First-principles data

According to SevenNet-l3i5 (machine-learned potential), Cs2Zn3N2O (space group P6/mmm, No. 191) has a minimum optical phonon frequency ω_min at the Γ point (imaginary modes negative) of -130.9 cm⁻¹.
According to PET-OMat-S (machine-learned potential), anti-La2O3-type Mg3Sb2 (uniaxial [0001] strain of -1.6%) has a minimum optical phonon frequency ω_min at the Γ point (imaginary modes negative) of 66.83 cm⁻¹.
At the PET-OMat-S (machine-learned potential) level, AlB2-type zirconium diboride (uniaxial [11-20] strain of +3.6%) shows a minimum optical phonon frequency ω_min at the Γ point (imaginary modes negative) of 425.7 cm⁻¹.
According to PBEsol, ordered ZnS0.5Se0.5 (space group P3m1, No. 156) has a minimum optical phonon frequency ω_min at the Γ point (imaginary modes negative) of 59.80 cm⁻¹.
At the rev-vdW-DF2 level, AsBN2 (space group R3m, No. 160) shows a minimum optical phonon frequency ω_min at the Γ point (imaginary modes negative) of 13.25 cm⁻¹.
According to r2SCAN, ZrSiC2 (space group P3m1, No. 156) has a minimum optical phonon frequency ω_min at the Γ point (imaginary modes negative) of -27.35 cm⁻¹, a mean high-frequency relative permittivity of 12.76 and a long-wavelength index of refraction (isotropic average) of 3.572.
At the MACE-MPA-0+D3(BJ) (machine-learned potential) level, tetragonal strontium titanate (space group I4/mcm, No. 140) (-1% biaxial strain parallel to (001)) shows a minimum optical phonon frequency ω_min at the Γ point (imaginary modes negative) of -106.1 cm⁻¹.
At the PET-OMAD-S (machine-learned potential) level, a freestanding sheet of NbSSe shows a minimum optical phonon frequency ω_min at the Γ point (imaginary modes negative) of 158.2 cm⁻¹.
According to PBE, ordered Mg0.5Zn0.5Se (space group P-4m2, No. 115) (+0.5% biaxial strain parallel to (100)) has a minimum optical phonon frequency ω_min at the Γ point (imaginary modes negative) of 71.95 cm⁻¹.
According to PET-OMat-S+D3(BJ) (machine-learned potential), AlBNP (space group P-6m2, No. 187) (+1.5% biaxial strain parallel to (0001)) has a minimum optical phonon frequency ω_min at the Γ point (imaginary modes negative) of 46.38 cm⁻¹.
At the SevenNet-0 (machine-learned potential) level, PbGe4Si7 (space group Cm, No. 8) shows a minimum optical phonon frequency ω_min at the Γ point (imaginary modes negative) of 38.77 cm⁻¹.
At the PET-OMat-S (machine-learned potential) level, ordered Ba0.5Ca0.5Mg2Bi2 (space group P2/m, No. 10) shows a minimum optical phonon frequency ω_min at the Γ point (imaginary modes negative) of 45.24 cm⁻¹.
According to PBE, SrAl4 (space group I4/mmm, No. 139) (uniaxial [001] strain of +3%) has a minimum optical phonon frequency ω_min at the Γ point (imaginary modes negative) of 75.56 cm⁻¹.
According to PET-OMat-S (machine-learned potential), Mn2NiAgAl4 (space group Pmmm, No. 47) has a minimum optical phonon frequency ω_min at the Γ point (imaginary modes negative) of 72.26 cm⁻¹.
At the PBEsol level, LaPtAl3 (space group I4mm) shows a minimum optical phonon frequency ω_min at the Γ point (imaginary modes negative) of 74.95 cm⁻¹.
According to PET-OMAD-S (machine-learned potential), WCu (space group P4/mmm, No. 123) has a minimum optical phonon frequency ω_min at the Γ point (imaginary modes negative) of 147.5 cm⁻¹.
At the PBE level, ordered InP0.5As0.5 (space group P-4m2, No. 115) shows a minimum optical phonon frequency ω_min at the Γ point (imaginary modes negative) of 57.59 cm⁻¹.
At the PBEsol level, ScAlN2 (space group P3m1) (-1.2% uniaxial strain along [11-20]) shows a minimum optical phonon frequency ω_min at the Γ point (imaginary modes negative) of 201.1 cm⁻¹, a mean high-frequency relative permittivity of 5.928 and a long-wavelength index of refraction (isotropic average) of 2.435.
According to PET-OMat-S (machine-learned potential), RbKCuBr4 (space group I-4m2, No. 119) has a minimum optical phonon frequency ω_min at the Γ point (imaginary modes negative) of -27.70 cm⁻¹.
According to PBEsol, BaCl2 (barium chloride) (space group Pnma, No. 62) has a minimum optical phonon frequency ω_min at the Γ point (imaginary modes negative) of 32.41 cm⁻¹, a mean high-frequency relative permittivity of 3.393 and a long-wavelength index of refraction (isotropic average) of 1.842. When it is measured, the refractive index is 1.736 (α).
At the PET-OMat-S (machine-learned potential) level, TiWO5 (space group Pm, No. 6) shows a minimum optical phonon frequency ω_min at the Γ point (imaginary modes negative) of -362.1 cm⁻¹.
At the PBE level, Ge3C (space group Cm, No. 8) shows a minimum optical phonon frequency ω_min at the Γ point (imaginary modes negative) of 59.01 cm⁻¹.
At the PBE level, CuAu-I ordered In0.5Ga0.5As (space group P-4m2, No. 115) (+0.75% biaxial strain parallel to (001)) shows a minimum optical phonon frequency ω_min at the Γ point (imaginary modes negative) of 60.77 cm⁻¹.
According to PET-OMat-S (machine-learned potential), NbRh3 (space group Pm-3m, No. 221) has a minimum optical phonon frequency ω_min at the Γ point (imaginary modes negative) of 145.2 cm⁻¹.